Simulation summary

Crystal	System	Functional	Remark	Result
amorphous InGaZnO4 of low density (5.24 g/cm³)	Ga atom (neighbours O at 1.83, 1.84 and 1.85 Å; H at 1.52 Å; nearest metal Ga at 2.97 Å; 1.52 Å from the defect) at an O vacancy holding one H (charge -1; as H on metal; the missing O was bonded to 1 In, 2 Ga and 1 Zn; nearest metals Zn at 1.6 Å, In at 2.0 Å, Ga at 2.3 Å, In at 3.2 Å and Ga at 3.4 Å)	r2SCAN	such values missed their lab check; a learned potential made the glass; it may ionize in a larger cell; metals trap two of the electrons, and in HSE06 such forms are almost never as stable as charge +1	⁷¹Ga quadrupole coupling constant (C_Q) -21.6 MHz; asymmetry η_Q of the quadrupole coupling tensor 0.56
amorphous Ga2O3	Ga atom (bonded to 5 O at 1.84 to 2.11 Å), defect-free, quenched sample 3	HSE06 on r²SCAN geometries	such values missed their lab check; a learned potential made the glass	⁷¹Ga quadrupole coupling constant (C_Q) -13.8 MHz
a-In–Ga–Zn–O with cation ratio In:Ga:Zn = 1:3:2	Ga atom (bonded to 5 O; 3.55 Å from the defect) at an O vacancy holding one H (charge +1; as H on metal; the missing O was bonded to 3 Ga and 1 Zn; nearest metals Ga at 1.8 Å, Ga at 2.2 Å, Ga at 2.3 Å, Zn at 2.3 Å and Ga at 2.9 Å)	r2SCAN	such values missed their lab check; a learned potential made the glass; the sign means little, as η is near 1	⁷¹Ga quadrupole coupling constant (C_Q) -5.5 MHz; asymmetry η_Q of the quadrupole coupling tensor 0.93
non-crystalline In-Ga oxide of metal composition In:Ga = 1:1	Ga atom (with a share of the trapped electrons; neighbours O at 1.86, 1.91 and 1.93 Å; nearest metal Ga at 2.43 Å; 2.97 Å from the defect) at interstitial H (charge -1; as a hydroxyl; nearest metals Ga at 2.4 Å, In at 2.6 Å, Ga at 2.9 Å, Ga at 3.0 Å and Ga at 3.1 Å)	r2SCAN	such values missed their lab check; a learned potential made the glass; metals trap two of the electrons, and in HSE06 such forms are almost never as stable as charge +1; includes a lasting rearrangement of the glass; the sign means little, as η is near 1	⁷¹Ga quadrupole coupling constant (C_Q) 16.8 MHz; asymmetry η_Q of the quadrupole coupling tensor 0.94
a-In–Ga–Zn–O with cation ratio In:Ga:Zn = 4:2:3	Ga atom (bonded to 4 O and 1 H; to 4 O without the defect; 1.76 Å from the defect) at an O vacancy holding one H (charge -1; as H on metal; the missing O was bonded to 1 In, 1 Ga and 2 Zn; nearest metals Zn at 1.6 Å, In at 2.0 Å, In at 2.2 Å, Zn at 2.3 Å and Ga at 3.0 Å)	HSE06 on r²SCAN geometries	such values missed their lab check; a learned potential made the glass; it may ionize in a larger cell; metals trap two of the electrons, and in HSE06 such forms are almost never as stable as charge +1	⁷¹Ga quadrupole coupling constant (C_Q) 10.0 MHz
non-crystalline In-Ga oxide of metal composition In:Ga = 3:1	Ga atom (bonded to 4 O; to 5 O without the defect; 2.39 Å from the defect) at an O vacancy (charge +2; the missing O was bonded to 2 In and 2 Ga; nearest metals In at 2.2 Å, Ga at 2.4 Å, In at 2.5 Å, Ga at 2.6 Å and Ga at 3.4 Å)	HSE06 on r²SCAN geometries	such values missed their lab check; a learned potential made the glass; includes a lasting rearrangement of the glass	⁷¹Ga quadrupole coupling constant (C_Q) 35.2 MHz